r²SCAN predicts that Sr$_2$SnO$_4$ (space group Cmce) has an effective hole mass m$_h$* along the direction of largest mass of 8.24 mₑ, an energy separation between the highest and second-highest valence bands at the VBM k-point of 0.21 eV, a minimum energy separation to the next conduction band for states near the CBM of 2.08 eV, a minimum splitting between the top two valence bands near the VBM of 0.00 eV, an energy separation between the CBM and the opposite-spin conduction band edge of 0.00 eV and an absolute VBM offset between spin channels of 0.00 eV.
HSE06 gives KBO$_2$ (space group R-3c) a computed band gap E$_g$ of 6.11 eV.
HSE06 gives KClF$_2$ (space group P4/mmm) a computed band gap E$_g$ of 4.44 eV.
optB88-vdW gives SbICl2 (space group Immm) a mass density of 3.95 g/cc.
r²SCAN gives TaMo$_2$ (space group I4/mmm) a mass density of 12.64 g/cc, an atomisation energy per atom of 6.59 eV atom⁻¹ and a total DOS at the Fermi energy of 0.37 per eV per atom.
r²SCAN predicts that NaBi2InO6 (space group R3) has a computed lowest direct bandgap of 1.75 eV.
r²SCAN gives Mg$_2$Sn(CN$_2$)N$_2$ (space group I-4m2) a m$_e$* of 0.47 mₑ.
r²SCAN predicts that MgRh$_4$Al$_3$ (space group P4/mmm) has a mass density of 7.94 g/cc, an energy relative to the most stable decomposition products of -4 meV per atom and a total DOS at the Fermi energy of 0.17 per eV per atom.
r²SCAN gives Ce$_3$GeO$_8$ (space group I-42m) a hydrostatic charge constant (d$_h$) of 0.0 pC/N, a highest piezoelectric charge constant in shear of 30.5 pC/N and a maximum thickness-shear electromechanical coupling coefficient k² of 11.6 %.
derived from strained cells' stresses (r2SCAN+rVV10) predicts that Cs$_3$Au$_3$Bi$_2$ (space group R-3m) has a longitudinal elastic wave velocity v$_l$ of 1.9 km s⁻¹.
r²SCAN gives Y$_4$GaGe$_2$ (space group I-42d) (remark: the magnetic order is undecided) a largest atom-resolved magnetic moment of 0.06 μ_B, a magnetic polarization J of 0.03 T, an absolute DOS spin polarization at E$_F$ of 24 % and a lowest energy among non-FM spin configurations, referenced to FM of 3 meV per magnetic atom.
HSE06 predicts that MgTiN2 (space group Pmmn) has an energy relative to the most stable decomposition products of 323 meV per atom.
G0W0 from r2SCAN gives rutile SnO$_2$ (space group P4$_2$/mnm) (start: r²SCAN) a lowest direct r2SCAN+G0W0 bandgap of 3.41 eV and an offset of the smallest direct gap above the band gap in G0W0 starting from r2SCAN of 0.00 eV. Experiment gives it a band gap of 3.5 eV (approximate).
r2SCAN+rVV10 with independent particles and HSE06's gap predicts that K$_3$In$_5$Se$_8$ (space group P422) has an ε$_∞$ (IPA) of 6.46, a difference in optical absorption threshold between polarizations of 0.23 eV, a maximum theoretical power conversion efficiency (PCE) of a solar absorber layer 500 nm thick of 11.0 % and an α at λ = 589 nm of 0.00 per μm.
r²SCAN predicts that CaNbN2 (space group R-3m) has a net spin moment of 0.00 μB/atom.
HSE06 predicts that Na$_2$HgSnS$_4$ (space group I-4) has a computed lowest direct bandgap of 2.57 eV.
r²SCAN predicts that ZrP (space group R3m) has an energy relative to the most stable decomposition products of 47 meV per atom and a total DOS at the Fermi energy of 0.22 per eV per atom.
r2SCAN+rVV10 predicts that Pb$_6$(Te$_2$O$_6$)(TeO$_3$)$_2$Br$_4$ (space group C2/m) has a heat of formation of -1.27 eV atom⁻¹.
r2SCAN+U+rVV10 predicts that calcite-type CrBO$_3$ has an electron density-of-states effective mass of 5.31 mₑ, a minimum energy separation to the next conduction band for states near the CBM of 0.00 eV, a minimum directional electron effective mass of 1.96 mₑ, a m*$_e$ along the heaviest axis of 2.53 mₑ, an energy separation to the next conduction band at the CBM of 0.23 eV and a hole DOS mass of 4.97 mₑ.
r2SCAN+rVV10 predicts that Li1 Mg1 N4 P1 Si1 (space group I-4, #82) has a mass density of 3.09 g/cc, an energy relative to the most stable decomposition products of 6 meV per atom and an atomisation energy per atom of 5.09 eV atom⁻¹.
Boltzmann equation in r2SCAN predicts that BaB$_2$S$_4$ (space group I422) (temperature: 300) has a direction-averaged lattice contribution to the thermal conductivity at 300 K from Boltzmann transport theory at the r2SCAN level of 8.89 W/(m·K), a minimum over directions of the r2SCAN lattice thermal conductivity (LTC) at 300 K of 3.09 W/(m·K), a κ$_{ph}$ anisotropy (most conductive over least conductive direction) at T = 300 K in r2SCAN of 6.6, a mean phonon Γ/ω (r2SCAN, 300 K) of 1.6 % and a proportion of κ$_L$ due to wave-like phonon tunnelling at 300 K (Boltzmann equation, r2SCAN) of 3 %.
r²SCAN predicts that LaBiSb$_2$O$_8$ (space group C2) has a mass density of 7.24 g/cc, an energy relative to the most stable decomposition products of 47 meV per atom and an atomisation energy per atom of 4.84 eV atom⁻¹.
r2SCAN, for the best-conducting or the mean polarisation gives Sr$_2$Bi$_2$IBr (space group P4mm) a lowest plasmon energy (best-conducting or mean polarization) of 2.70 eV.
PBEsol predicts that Cu2ZrTeI4 (space group I4) has an average volume per atom of 30.0 A^3/atom.